HISS gives S replacing O (S_O) in m-HfO2 (on the O site with 3 Hf neighbours at a mean 2.08 Å, net spin 0 μB at charge +4 and 1 μB at charge +3, in a metastable form at charge +3) (remark: it has rearranged away from the named sites; the same atoms are lower as another defect; a lower electronic state was found; one charge is never the lowest (negative U); such values missed their lab check) a vertical photoluminescence energy for electron capture at charge +4 of 1.89 eV.